Calculated properties

PBEsol gives antisite disorder in TaSi2 in P6222 (long-range order parameter 0.50, where 1 is ordered and 0 random) (remark: the lattice partly rebuilt itself on relaxing; a cell changed shape, which a film might not allow) a smallest nearest-neighbour separation between tantalum atoms of 2.65 Å, a closest Ta···Si contact of 2.44 Å and a smallest nearest-neighbour separation between silicon atoms of 2.30 Å.

PBEsol predicts that amorphous Al3Ta (melt-quenched) (remark: a learned potential made the glass) has a minimum Ta–Ta pair distance r_min of 2.56 Å, a Ta–Al distance of closest approach of 2.58 Å and a minimum Al–Al pair distance r_min of 2.50 Å.